First-principles data

Calculations on Ti(0001) on top of Pd16S7(110) with r²SCAN+rVV10 yield a shortest distance across of 2.32 Å. With r²SCAN+rVV10, we obtain for Cu(110) on top of Cd2GeAs4(001) (remark: this method failed a lab check: work of separation) a work of separation of 1.71 J/m². With HSE06 + SOC, we obtain for In0.75Al0.25P/InP on InP(001) an electron barrier from the first layer into the second of -0.330 eV, a hole barrier from the first layer into the second of -0.0445 eV, a computed first layer's gap of 1.76 eV and a computed second layer's gap of 1.38 eV. Calculations on In2Si2O7(110) on a Hf2N2S(01-11) substrate with r²SCAN+rVV10 with HSE06 band edges yield a valence offset (film less substrate) of -3.52 eV and a conduction offset (film less substrate) of -0.494 eV.